Computed values

cubic LaH2 by DFT-LDA -> formation energy -0.75 eV/atom; vs experiment: formation enthalpy -48.3 kcal/mol (298 K)
LiLaCdP2 [Pmmm] by PET-OMat-S (machine-learned potential) -> formation energy -0.77 eV/atom
ordered W0.5Mo0.5P1.5Sb0.5 [Cm] by TPSS (remark: doubtful: it includes the strain energy of another functional's geometry) -> formation energy -0.23 eV/atom
WTi2SnS8 [C2/m] by MS2 (remark: doubtful: it includes the strain energy of another functional's geometry) -> formation energy -0.88 eV/atom
TaTiS3Te [P3m1] by GGA-PBEsol (remark: doubtful: it includes the strain energy of another functional's geometry) -> formation energy -0.96 eV/atom
SnGe2Te3 [P1], P1-type order, 50% pairs of dissimilar atoms by GGA-PBEsol -> formation energy -0.15 eV/atom
InAl2GaN3Sb [P1] by vdW-DF-cx (remark: doubtful: it includes the strain energy of another functional's geometry) -> formation energy -0.47 eV/atom
Au4InSb [C2] by GGA-PBEsol -> formation energy -0.03 eV/atom
Ga3P2As [P3m1] by GGA-PBEsol -> formation energy -0.37 eV/atom
ordered MgS0.375Se0.375Te0.25 [P3m1] by DFT-LDA -> formation energy -1.21 eV/atom
TaMnB4 [P63mc], spins ferromagnetic by GGA-PBE (remark: doubtful: it includes the strain energy of another functional's geometry) -> formation energy -0.44 eV/atom
PbCdSeTe [R3m] by GGA-PBE (remark: doubtful: it includes the strain energy of another functional's geometry) -> formation energy -0.40 eV/atom
LaPdInGa [Cmmm] by rSCAN (remark: doubtful: it includes the strain energy of another functional's geometry) -> formation energy -0.78 eV/atom
Hg2Zn3S4Se [R3m] by DFT-LDA (remark: doubtful: it includes the strain energy of another functional's geometry) -> formation energy -0.59 eV/atom
PdCo3Ge2Si2 [Pm] by SevenNet-l3i5 (machine-learned potential) (remark: doubtful: it relaxed to a cell whose proportions differ from the given one's by over 8%) -> formation energy -0.39 eV/atom
TiZn [R-3m] by PW91 (remark: doubtful: it includes the strain energy of another functional's geometry) -> formation energy -0.03 eV/atom
ZrTa2Si3 [P-3m1] by GGA-PBE (remark: doubtful: it includes the strain energy of another functional's geometry) -> formation energy -0.27 eV/atom
MnS2 [Pa-3] by PET-OMat-S (machine-learned potential) (remark: doubtful: it includes the strain energy of another functional's geometry) -> formation energy -0.51 eV/atom; vs experiment: MnS2 (hauserite, Pa-3): formation enthalpy -223.8 kJ/mol (298.15 K)
Ge3HfTi2O9 [P4mm] by r²SCAN (remark: doubtful: it includes the strain energy of another functional's geometry) -> formation energy -2.38 eV/atom
LiSc [P4/nmm], P4/nmm order with 17% unlike pairs by GGA-PBE (remark: doubtful: it includes the strain energy of another functional's geometry) -> formation energy 0.07 eV/atom
SrPbTi2O6 [I4mm] by r²SCAN -> formation energy -3.03 eV/atom
ordered Hf0.5Ti0.5Si2 [Amm2] by GGA-PBEsol -> formation energy -0.65 eV/atom
Mo3C2 [P63/mmc] by GGA-PBEsol -> formation energy 0.09 eV/atom; vs experiment: Mo3C2 (phase not stated): formation enthalpy -64 kJ/mol
Li2CaSiO4 [P-3m1] by SevenNet-l3i5 (machine-learned potential) (remark: doubtful: it includes the strain energy of another functional's geometry) -> formation energy -2.06 eV/atom
VOsC2 [Pnma] by GGA-PBE -> formation energy 0.36 eV/atom
Pb2Ge2Se3Te3 [Cm] by SCAN (remark: doubtful: it includes the strain energy of another functional's geometry) -> formation energy -0.12 eV/atom
CdCl2 [Pnnm] by AM05 (remark: doubtful: it includes the strain energy of another functional's geometry) -> formation energy -1.00 eV/atom; vs experiment: CdCl2 (R-3m): formation enthalpy -389 kJ/mol (298 K)
ordered Sn0.6Ge0.4 [R-3m] by rev-vdW-DF2 (remark: doubtful: it includes the strain energy of another functional's geometry) -> formation energy 0.14 eV/atom
Hf3W2N5 [R-3m] by revPBE (remark: doubtful: it includes the strain energy of another functional's geometry) -> formation energy -0.77 eV/atom
TlCu4Se3 [P4/mmm] by PET-OMAD-S (machine-learned potential) -> formation energy -0.16 eV/atom
ordered Hg0.5Zn0.5Se0.5Te0.5 [P3m1] by WC -> formation energy -0.30 eV/atom
ordered PbSe0.25Te0.75 [R-3m] by LAK (remark: doubtful: it includes the strain energy of another functional's geometry) -> formation energy -0.46 eV/atom